CoSi$_2$N$_2$S$_2$ (space group C2/m, monoclinic), under 2 GPa / HSE06 / magnetization M: 0.14 μ_B/atom